Simulation summary

intermetallic PuRh3 (space group Pm-3m, #221), (111) slab, 6.8 Å film by SOGGA (remark: doubtful: it includes the strain energy of another functional's geometry) -> γ_surf 2.3 J/m2